First-principles data

Al2 Ba1 Zn1 [R-3m], (11-20) surface, 8.6 Å film | AM05 | density of electronic states g(E) within roughly 0.2 eV on either side of the Fermi level 0.622 states/eV per atom
Cu2 Rh1 Se4 [P2/m], neutral N interstitial defect (Nᵢ), 28-atom cell | DFT (LDA) | density of electronic states g(E) within roughly 0.4 eV on either side of the Fermi level 0.382 states/eV per atom
Pb6 Sr1 Y1 [Fm-3m], neutral Sr vacancy (V(Sr)), 32-atom cell | DFT (r2SCAN) | density of electronic states g(E) within roughly 0.4 eV on either side of the Fermi level 0.460 states/eV per atom
Cd1 Hg1 Se1 Te1 [P2], In dopant on a Cd site (In(Cd)) (next to 1 Se and 3 Te), 1 in 6 | DFT (r2SCAN) | unit-cell parameter a 7.699 angstrom | unit cell dimension b 4.320 angstrom | c-axis length 10.23 angstrom | mean distance between the dopant and its 4 nearest neighbours 2.994 angstrom | volume change per atom -0.815 %
WMoSSe3 [Pmc21], sheet, 2 layers | HSE06+D3 | calculated minimum direct energy gap 1.882 eV
As2 Cd1 Ge2 P2 Zn1 [C2] | DFT-PBEsol | formation enthalpy -0.11 eV per atom
Nb1 S6 Te2 W3 [Cm] | DFT (LDA) | density of electronic states g(E) within roughly 0.4 eV on either side of the Fermi level 0.297 states/eV per atom
Ni1 S4 V2 [C2/m], (001) surface, 10.4 Å film | vdW-DF2 (remark: doubtful: it includes the strain energy of another functional's geometry) | γ_surf 1.65 J m⁻²
Zr5Pb3O [P63/mcm], neutral Pb-on-Zr antisite (17-fold site), 36-atom cell, from the pure elements | WC (remark: doubtful: it includes the strain energy of another functional's geometry) | formation energy E_f 2.06 eV
As1 Sc2 Se1, (11-20) thin film, about 10 Å thick ({110} on the underlying cubic axes), with Bi for the outermost Sc | DFT (LDA) | density of electronic states g(E) within roughly 0.2 eV on either side of the Fermi level 0.321 states/eV per atom
Au1 Cu1 Pt2 [P6₃/mmc], (11-20) surface, 4.1 Å film | DFT-PBEsol (remark: doubtful) | density of electronic states g(E) within roughly 0.2 eV on either side of the Fermi level 1.218 states/eV per atom
Ni2AuCuPb4 [P2/m] | DFT-PBEsol | mean atomic volume 20.3 Å³/atom